Calculated properties

Compound; Symmetry; Theory; Remark; Energy of mixing from HfC and HfN in the Fm-3m structure [meV/atom]
CHf4N3; Pm-3m, No. 221; PW91; doubtful: it includes the strain energy of another functional's geometry; -49.37